{"compound": "β-Si3N4", "space_group": "P63/m", "system": "interstitial Ti, net spin 2 μB at charge 0 and 1 μB at charge -1, in a metastable form at charge -1", "method": "DD-r2SCAN", "remark": "one charge is never the lowest (negative U); such values missed their lab check", "emission FWHM at 0 K for hole capture in charge state -1 [eV]": 0.50}